- cubic Cu (Fm3̄m), silicon as a solute on the (111) face, Si adatom at an hcp hollow site on the terrace, unreconstructed vicinal (557) surface, A-type steps, terrace width 12.4 Å, one Si per 7.6 Å of step length: DFT (PBEsol) (remark: converged only to about 0.04 eV) work-function shift Δφ with respect to the clean surface 0.02 eV
- hexagonal Ru (P6₃/mmc), H adatom on the (0001) surface, unreconstructed, with the A step (close-packed, with a square microfacet), on the vicinal (01-19) surface with terraces 10.5 Å wide on average, between A and B steps in turn, one H per 8.1 Å of step, with H at the step, in an fcc hollow, bonded to 1 Ru of the step's foot and 2 Ru of the terrace: DFT (PBEsol) (remark: converged only to about 0.04 eV) work-function shift Δφ with respect to the clean surface -0.05 eV